{"compound": "upward diffusion of subsurface fluorine at the Al/Rh-terminated (110) facet of RhAl", "system": "the most weakly bound atom of an adsorbed layer of 10.6 F atoms/nm² (8 per cell), with the others left on the surface, from its most stable site 2.15 to 4.3 Å deep to that on the surface", "method": "BEEF-vdW on rescaled rev-vdW-DF2 geometries", "remark": "not checked against measurements; the layer reconstructs the surface, and other reconstructions may be lower; metastable, as a structure with a displaced host atom lies over 1 eV lower", "overall barrier (without zero-point energy) [eV]": 0.24}
{"compound": "bare Ir(111)", "system": "band of the Ir-O stretch of O bonded to Ir and Mo (2 modes per cell) at the reacting site after the step MoO2Cl2 → MoO2Cl* + Cl*, 1.0 nm² cell", "method": "r2SCAN+rVV10", "remark": "such values missed their lab check in r2SCAN+rVV10; the product may have lower forms", "harmonic wavenumber (intensity-weighted mean) [cm-1]": 368}
{"compound": "Ge4Se3S", "space_group": "P-1", "system": "Ag on Ge's site, an ordered alloy, on the 2i site with 1 S + 2 Se neighbours at a mean 2.53 Å", "method": "r2SCAN+rVV10 with HSE06 band edges", "remark": "a lower state may be missing; this method missed its lab check on levels", "zero phonon line (hole capture at charge -3) [eV]": 1.07, "relaxation energy (hole capture at charge -3) [eV]": 0.30, "mean phonon energy (hole capture at charge -3) [meV]": 16, "lower bound on the Huang Rhys factor (hole capture at charge -3)": 19.5, "classical barrier to nonradiative capture (hole capture at charge -3) [eV]": 0.49, "emission width at 300 K (hole capture at charge -3) [eV]": 0.30}
{"compound": "reaction SiH3CH3* → CH3* + SiH3* on Si-terminated TaSi2(10-12) precovered with 7.9 CH3 per nm²", "system": "in-plane cell area 1.53 nm²", "method": "optB88-vdW//rev-vdW-DF2", "remark": "not checked against measurements; the surface itself rearranges; the layer rearranges into a lower form than its reference; an adsorbed state may be short-lived; the layer rearranges into a higher form than its reference, and a lower one may exist; the layer has a lower arrangement that the search missed", "reaction energy (each species adsorbed separately) [eV]": 0.32}
{"compound": "adsorbate-free Ru(0001)", "system": "one impact of a neutral 5 eV Cl atom, θi = 0° from the normal, aim point 0.1 Å off the topmost Ru, impact parameter b = 0.10 Å (top Ru) and 1.48 Å (Ru, 2.0 Å deep), T_slab = 0 K", "method": "r2SCAN molecular dynamics", "remark": "one trajectory, not a mean", "kinetic energy of the atoms that stay (at the run's end, after 409 fs) [eV]": 3.24, "gain in potential energy (at the run's end, after 409 fs) [eV]": -0.49, "energy carried off by the damping that stands for the surrounding solid (at the run's end, after 409 fs) [eV]": 2.27}
{"compound": "TiAl", "space_group": "P4/mmm", "system": "He migration by the interstitial mechanism, in the fastest direction, along [001], under 1 bar of He, as if the solution stayed dilute and no compound formed", "method": "PBEsol + harmonic transition-state theory on rescaled r2SCAN geometries and vibrations", "remark": "not checked against measurements; run without spin, though r2SCAN would give the crystal moments", "log10 of the permeability in atoms/(m s) (100 °C)": -32.2, "log10 of the permeability in atoms/(m s) (400 °C)": -10.5, "log10 of the permeability in atoms/(m s) (800 °C)": -0.5}
{"compound": "nickel", "space_group": "Fm-3m, #225", "system": "freestanding [110]-oriented nanowire, 0.46 nm in diameter,, temperature 300 K, axial current flow, 4 atoms in the 1D unit cell", "method": "r2SCAN on rescaled PBEsol geometries", "remark": "not checked against measurements", "ballistic conductance [G₀]": 2.53, "ballistic conductance per cross-sectional area [×10¹⁵ S/m²]": 1.14, "ratio to the bulk's ballistic conductance per area": 0.674, "ratio to the bulk's conductivity (at the same constant relaxation time)": 1.05, "share of the ballistic conductance in the majority spin channel [%]": 59}
{"compound": "amorphous indium gallium zinc oxide with an atomic ratio of In:Ga:Zn = 1:3:6", "system": "Zn atom (bonded to 4 O; 3.75 Å from the defect) at an O vacancy (charge 0; the missing O was bonded to 2 Ga and 1 Zn; nearest metals Ga at 1.0 Å, Ga at 2.0 Å, Zn at 2.4 Å, Zn at 3.1 Å and Zn at 3.6 Å)", "method": "LAK on r2SCAN geometries", "remark": "such values missed their lab check; a learned potential made the glass", "quadrupole coupling C_Q of ⁶⁷Zn [MHz]": 18.4}
{"compound": "aluminum", "space_group": "Fm-3m, #225", "system": "kink on the close-packed B-type step (triangular microfacet) on the (111) surface, from the unreconstructed (17 19 9) vicinal surface, kink spacing 12.8 Å, terrace width 8.2 Å", "method": "LDA on rescaled PBEsol geometries", "remark": "the same calculation in r2SCAN+rVV10 missed its lab check; not converged with the slab's thickness or the k-mesh", "kink formation energy [meV]": 61, "mean distance between thermal kinks (estimated at 25 °C for independent kinks) [nm]": 1.8, "mean distance between thermal kinks (estimated at 200 °C for independent kinks) [nm]": 0.92, "mean distance between thermal kinks (estimated at 400 °C for independent kinks) [nm]": 0.69}
{"compound": "polar orthorhombic (Pca21) Hf0.5Zr0.5O2 with N on 3.12% of the anion sites and compensating vacancies on 1.56% of the O sites", "system": "clamped to the polar phase's (111) plane at +2% biaxial strain, in its own lowest orientation, one quasi-random Hf16Zr16O61N2 cell", "method": "r2SCAN+rVV10", "remark": "not checked against measurements", "theoretical band gap (counting any defect levels) [eV]": 3.67}
{"compound": "BN", "space_group": "F-43m", "system": "B on N's site, charge -1, spin 1/2, about C3v symmetry, nucleus: N with 4 B at 1.56 Å, 5.04 Å from the atom with the most spin, mean of 3 alike", "method": "PBEsol on HSE06 geometries", "isotropic ¹⁴N hyperfine coupling a [MHz]": 0.92, "axial ¹⁴N hyperfine coupling b (A∥ = a + 2b) [MHz]": 0.28, "quadrupole coupling eQVzz/h of ¹⁴N [MHz]": -0.10, "net spin on the atom (in its Voronoi cell) [electrons]": 0.004}
{"compound": "one Ne atom on free-standing graphene with a 16-atom hole (four rings, fused as in pyrene) whose 10 rim atoms are replaced by O", "method": "RPBE-D3(0) on r2SCAN+rVV10 geometries", "remark": "r2SCAN+rVV10 missed its lab check on the few such cases measured", "adsorption energy (in its physisorption well, negative if bound) [eV]": -0.042}